DFT results

W2Re in Fmmm, (001) surface, 19.8 Å film by EAM (force field) → surface energy 2.50 J m⁻²
ordered Ta0.5Nb0.5P in Pmm2, (010)-oriented surface, 11.6 Å thick film by PBEsol → surface energy 3.01 J m⁻²
K3P in P63/mmc, (0001) surface, 4.9 Å film by PBEsol (remark: doubtful: it includes the strain energy of another functional's geometry) → surface energy 0.20 J m⁻²
silica in I-4, (110)-oriented surface, 6.3 Å thick film by CHGNet 0.3.0 (machine-learned potential) → surface energy 1.57 J m⁻² [measured: SiO2 (amorphous): mean surface energy = 0.26 J/m² (296 K, total surface energy (enthalpy), heat of solution)]
B11 TiAg in P4/nmm, (110) surface, 8.1 Å film by EAM (force field) → surface energy 1.18 J m⁻²
Pd in Fm-3m, (111) surface, 8.9 Å film by PBEsol → surface energy 1.68 J m⁻² [measured: Pd (fcc, Fm-3m): mean surface energy = 2.1 J/m²]
EuCuO2 in R-3m, (11-20) surface, 3.7 Å film by PET-OMat-S (machine-learned potential) → surface energy 0.59 J m⁻²
HT-lithium cobalt oxide, (11-20)-oriented surface, 8.5 Å thick film by PBE → surface energy 2.07 J m⁻²
MgO in Fm-3m, (110) surface, 4.5 Å film by WC (remark: doubtful: it includes the strain energy of another functional's geometry) → surface energy 2.42 J m⁻² [measured: MgO (Fm-3m): mean surface energy = 1 J/m² (298 K, in vacuum or inert gas)]
Fe3Ge in Pm-3m, (111)-oriented surface, 8.4 Å thick film by MACE-MPA-0 (machine-learned potential) → surface energy 1.62 J m⁻²
Hf2S in P63/mmc, (10-10) surface, 5.9 Å film by PET-OMat-S (machine-learned potential) → surface energy 1.86 J m⁻²
orthorhombic nickel monosilicide in Pnma, (110)-oriented surface, 8.4 Å thick film by MACE-MPA-0 (machine-learned potential) → surface energy 1.86 J m⁻²